{"compound": "Ti₂Mg", "space_group": "Cmcm, orthorhombic", "system": "with the lattice vectors of Ti₂In", "method": "r2SCAN", "nearest-neighbor distance averaged over all atoms [Å]": 2.817, "mean distance d_avg of the 12 nearest atoms from the Mg site [Å]": 2.985}